Calculated properties

HSEsol gives the (001) surface of SiGe (Pmma) (22.2 Å film, hydrogen-capped) a VBM depth below vacuum of 4.9 eV.
DFT (PBE) gives the (11-20) surface of La2ScAlO6 (R-3) (8.4 Å film) a VBM depth below vacuum of 5.8 eV.
HSE06@PBE gives rock-salt rubidium hydride(110) surface (6.3 Å slab) a VBM depth below vacuum of 3.8 eV.
DFT (PBEsol) gives rhombohedral ordered Mg0.4Zn0.6S0.6Se0.4(11-20) surface (No. 160) (5.9 Å slab) a VBM depth below vacuum of 6.0 eV.
HSE06@PBE gives monoclinic InGaO3(100) surface (19.0 Å slab) a VBM depth below vacuum of 7.9 eV.
r2SCAN meta-GGA predicts that a sheet of InGaS2 (P63mc) (1 layer) (remark: doubtful) has a VBM depth below vacuum of 6.5 eV.
DFT (PBE) predicts that monoclinic ordered Ge0.5SiSn0.5C(010) surface (No. 8) (3.4 Å slab) has a VBM depth below vacuum of 4.9 eV.
r2SCAN meta-GGA gives monoclinic ordered Ga0.2Al0.8As(010) surface (No. 8) (6.0 Å slab) a VBM depth below vacuum of 5.6 eV.